First-principles data

B incorporated on the Si sublattice (B_Si) (site 2 of 2) in 4H-silicon carbide (on 1 of 16 sublattice sites) was studied in DFT (r2SCAN), where its substitution energy equals 2.65 eV.
Within DFT-LDA, Te incorporated on the Br sublattice (Te_Br) in Ti₂N₂ClBr (Pmm2) (on 1 of 4 sublattice sites) (remark: doubtful: it includes the strain energy of another functional's geometry) is found to have a substitution energy of 2.71 eV.
Ge incorporated on the Si sublattice (Ge_Si) in edgarbaileyite (Hg₆Si₂O₇) (on 1 of 4 sublattice sites) was studied in DFT (PBEsol), where its substitution energy equals 3.45 eV.
Ir substituting for Ta (site 1 of 2) in LuScTa2O8 (P2) (1 in 4) was studied in DFT (PBEsol), where its substitution energy equals 8.84 eV.
Within DFT-LDA, Br incorporated on the Te sublattice (Br_Te) in Mg₂TeSe (P4̄m2) (on 1 of 8 sublattice sites) (remark: doubtful: it includes the strain energy of another functional's geometry) is found to have a substitution energy of 0.07 eV.
Mn incorporated on the Ti sublattice (Mn_Ti) in TiVC₂ (P4/mmm) (on 1 of 8 sublattice sites) was studied in SevenNet-0 (machine-learned potential), where its substitution energy equals 1.96 eV.
Cd incorporated on the In sublattice (Cd_In) in TlInP₂ (Cm) (-2% biaxial strain in the (112̄0) plane (cubic {110}), 1 in 9 substituted) was studied in DFT (r2SCAN), where its substitution energy equals 1.04 eV.
O substituting for F (next to 3 Ca, 6 F and 1 Pb) in Ca3PbF8 (Cmmm) (1 in 16) was studied in DFT (PBE), where its substitution energy equals 3.71 eV.